Simulation summary

compound; symmetry; case; functional; remark; result
Zr5VRu4; P4/mmm; -; PBEsol; "not the ground state; doubtful"; minimum optical phonon frequency ω_min at the Γ point (imaginary modes negative) 54.22 cm⁻¹
BaRh2Zn; R-3m; -; LDA; doubtful: it includes the strain energy of another functional's geometry; ΔHf -0.2 eV/atom
Sr2ZrTaO6; Fm-3m; -; HSE06; -; average volume per atom 14 Å³ per atom
ilmenite-type ZnSiO3(11-20) surface; -; 4.8 Å thick; HISS; -; ionization potential 8.6 eV